Computed values

| Formula | Theory | Remark | Result |
|---|---|---|---|
| (41-53) twin boundary in hexagonal close-packed ruthenium | r²SCAN | this method missed its lab check | grain boundary energy 2.193 J/m²; excess volume per area 0.33 Å |
| (102)[010] symmetric tilt grain boundary in θ-CuAl2 | RPBE | not checked against measurements; sensitive to the k-points | grain boundary energy 0.310 J/m² |
| Σ39 (752)[-111] symmetric tilt grain boundary in CsCl-type RhAl | RPBE | not checked against measurements | grain boundary energy 1.320 J/m² |
| Σ = 33 (441)[1-10] symmetrical tilt GB in CsCl-type NiAl | PBEsol | not checked against measurements | grain boundary energy 1.277 J/m² |
| Σ15 (5-12)[11-2] symmetric tilt grain boundary in diamond-cubic Si | r²SCAN | not checked against measurements; may depend on the cell's size | grain boundary energy 0.812 J/m²; excess volume per area 0.20 Å |
| Σ3 (11-1)/(-1-15) [1-10] asymmetric tilt GB in bcc W | RPBE | the same calculation in r2SCAN missed its lab check | grain boundary energy 1.235 J/m² |
| the Σ73 (11 -3 4)[11-2] symmetric tilt grain boundary in bcc Ta | r²SCAN | this method missed its lab check; a lower structure may exist; may depend on the cell's size | grain boundary energy 1.358 J/m²; excess volume per area 0.18 Å |
| fcc Al asymmetric tilt GB (Σ = 5, boundary planes (670) and (9-20), tilt axis [001]) | RPBE | the same calculation in r2SCAN missed its lab check | grain boundary energy 0.524 J/m² |
| Σ3 (441)/(225)[1-10] ATGB in CsCl-type RuAl | r²SCAN | not checked against measurements | grain boundary energy 1.569 J/m²; excess volume per area 0.38 Å |
| the (22-41) twin boundary in WC-type MoP | RPBE | not checked against measurements | grain boundary energy 1.692 J/m² |
| the Σ67 (337)[1-10] symmetric tilt grain boundary in fcc Ag | RPBE | the same calculation in r2SCAN missed its lab check; a lower structure may exist; may depend on the cell's size | grain boundary energy 0.296 J/m² |
| Σ73 (981)[-111] symmetric tilt grain boundary in bcc Mo | r²SCAN | this method missed its lab check | grain boundary energy 1.485 J/m²; excess volume per area 0.13 Å |